Calculated properties

## SiO2 on the polar faces of GaN, added Cl atom (bonded to 1 O at 1.73 Å; 1.2 Å into the amorphous SiO2 from the interface at the Ga face (0001) of GaN) at a Ga dangling bond (backed by three N) with added Cl (charge +2; 0.1 Å into the amorphous SiO2 from the interface at the Ga face (0001) of GaN) in a stack
HSE06 results
remark: one small model of the interface; the passivant doesn't stay bonded at the defect; the defect has rebonded away from its first site
ground-state intrinsic atomic orbital charge q_IAO of Cl: 0.47 e